Simulation summary

Zr2PtPd [Amm2] was studied in MACE-MPA-0 (machine-learned potential), where its average volume per atom equals 19 Å³ per atom. Within DFT-r2SCAN, RaCaSe2 [R-3m] is found to have an average volume per atom of 33 Å³ per atom.